First-principles data

Pd3Pt4Au2 in P3m1 by r2SCAN meta-GGA → average Bader volume of Pd 14.6 Å^3, average Bader volume of Pt 16.4 Å^3, average Bader volume of Au 16.7 Å^3
Li3P7 in P212121 by r2SCAN meta-GGA → average Bader volume of Li 4.0 Å^3, average Bader volume of P 26.5 Å^3
Na3Mn2CrS6 in C2/m by r2SCAN meta-GGA → average Bader volume of Na 8.9 Å^3, average Bader volume of Mn 10.2 Å^3, average Bader volume of Cr 9.8 Å^3, average Bader volume of S 27.0 Å^3
Ba2MnScSe5 in Cmc21 by r2SCAN+rVV10 → average Bader volume of Ba 26.3 Å^3, average Bader volume of Mn 13.6 Å^3, average Bader volume of Sc 11.2 Å^3, average Bader volume of Se 34.5 Å^3
Y2Cu4Zn3Al in P-4m2 by r2SCAN meta-GGA → average Bader volume of Y 15.9 Å^3, average Bader volume of Cu 18.4 Å^3, average Bader volume of Zn 16.9 Å^3, average Bader volume of Al 11.3 Å^3
C4H17N8O4PS2 in P-1 by r2SCAN+rVV10 → average Bader volume of C 5.6 Å^3, average Bader volume of H 3.0 Å^3, average Bader volume of P 3.8 Å^3, average Bader volume of O 17.3 Å^3, average Bader volume of N 15.5 Å^3, average Bader volume of S 28.9 Å^3
Ag2(SO4)F in C2 by r2SCAN+rVV10 → average Bader volume of Ag 16.4 Å^3, average Bader volume of S 3.4 Å^3, average Bader volume of O 12.5 Å^3, average Bader volume of F 13.4 Å^3
Ce5AcN6 in C2/m by r2SCAN meta-GGA → average Bader volume of Ce 18.4 Å^3, average Bader volume of Ac 22.5 Å^3, average Bader volume of N 15.2 Å^3
Eu2O2Te in I4/mmm by r2SCAN meta-GGA → average Bader volume of Eu 17.5 Å^3, average Bader volume of O 13.5 Å^3, average Bader volume of Te 43.8 Å^3
La4GeBi2Se in P2/m by r2SCAN+rVV10 → average Bader volume of La 24.6 Å^3, average Bader volume of Ge 38.4 Å^3, average Bader volume of Bi 45.1 Å^3, average Bader volume of Se 35.8 Å^3
Mg3RhIn3 in C2/m by r2SCAN meta-GGA → average Bader volume of Mg 7.6 Å^3, average Bader volume of Rh 29.5 Å^3, average Bader volume of In 31.6 Å^3
TlAuPuSe3 in Cmcm by r2SCAN+rVV10 → average Bader volume of Tl 28.8 Å^3, average Bader volume of Au 22.7 Å^3, average Bader volume of Pu 19.6 Å^3, average Bader volume of Se 28.8 Å^3